{"formula": "gas-phase electron-impact dissociative ionization Al(SiH3)3 + e⁻ → SiH3⁺ + Al(SiH3)2 + 2e⁻", "xc": "PBE0-D3(BJ)//ωB97X-D3(BJ)", "remark": "not checked against measurements", "thermodynamic energy threshold E_thr at 0 K [eV]": 11.00}
{"formula": "the gas-phase ion-pair formation e⁻ + InMe2(SMe) → InMe(SMe)⁺ + CH3⁻ + e⁻", "xc": "r2SCAN-D4//ωB97X-D3(BJ)", "remark": "not checked against measurements", "thermodynamic energy threshold E_thr at 0 K [eV]": 8.91}
{"formula": "gas-phase dissociative electron attachment e⁻ + SnH(OMe)2 → SnH(OMe) + OCH3⁻", "xc": "ωB97M-V//ωB97X-D3(BJ)", "remark": "not checked against measurements", "thermodynamic energy threshold E_thr at 0 K [eV]": 0.24}
{"formula": "gas-phase ion-pair formation e⁻ + GaMe(SMe) → Ga(SMe)⁺ + CH3⁻ + e⁻", "xc": "r2SCAN-D4//ωB97X-D3(BJ)", "remark": "not checked against measurements", "thermodynamic energy threshold E_thr at 0 K [eV]": 9.61}
{"formula": "gas-phase dissociative ionization e⁻ + Hf(NMe2)(OEt) → Hf(OEt)⁺ + NMe2 + 2 e⁻", "xc": "r2SCAN-D4//ωB97X-D3(BJ)", "remark": "not checked against measurements", "thermodynamic energy threshold E_thr at 0 K [eV]": 9.60}
{"formula": "the gas-phase dissociative ionization e⁻ + TaCpCl4 → TaCpCl3 + Cl⁺ + 2 e⁻", "xc": "ωB97M-V//ωB97X-D3(BJ)", "remark": "not checked against measurements", "thermodynamic energy threshold E_thr at 0 K [eV]": 16.25}
{"formula": "the gas-phase dissociative electron attachment e⁻ + GeF(NH2)3 → GeF(NH2)2⁻ + NH2", "xc": "CCSD(T)//ωB97X-D3(BJ)", "remark": "not checked against measurements", "thermodynamic energy threshold E_thr at 0 K [eV]": 1.71}
{"formula": "gas-phase electron–RhOBr collision process yielding the RhO⁺ fragment ion, a neutral Br atom and 2 free electrons", "xc": "r2SCAN-D4//ωB97X-D3(BJ)", "remark": "not checked against measurements", "thermodynamic energy threshold E_thr at 0 K [eV]": 11.86}